[r²SCAN] tetragonal Mg2CrH8 in I-42m: E_f = -0.15 eV atom⁻¹